DFT results

- Ge5F12 in P21/c: r²SCAN modulus of rigidity (G) 12 GPa, Young's modulus 28 GPa
- In2Ti2O7 in C2/m: HSE calculated direct gap Eg^dir 4.86 eV, calculated energy gap including spin-orbit interaction 4.86 eV